DFT results

wurtzite ZnO (P63mc), Pd on Zn's site, charge -1, spin 1/2, about Cs symmetry, nucleus: Zn with 4 O at 1.95 to 1.98 Å, 2.96 Å from the atom with the most spin, mean of 2 alike by r2SCAN on HSE06 geometries => eQV_zz/h (⁶⁷Zn) -6.50 MHz, net spin within the atom's Voronoi cell 0.010 electrons